Calculated properties

manganese titanium tin oxide (Mn₂TiSnO₆) (R3) was studied in MACE-MPA-0 (machine-learned potential), where its volume equals 11.9 Å³ per atom.
Within r²SCAN, PtGe₃Se₃Te (P4/mmm) (uniaxially strained by +1% along [110]) is found to have an energy relative to the unstrained cell of 0.470 meV/atom and a uniaxial stress, positive in tension of 0.766 GPa.
Within HSE06@PBE, gold tungsten sulfide (Au₂WS₄) (P222) is found to have a computed band gap of 1.12 eV.
Within SevenNet-l3i5 (machine-learned potential), HfTaNbSi3 (I4mm) is found to have an elastic constant C11 of 219.8 GPa, an elastic constant C12 of 207.2 GPa, an elastic constant C13 of 38.44 GPa, an elastic constant C33 of 384.6 GPa and an elastic constant C44 of -11.34 GPa.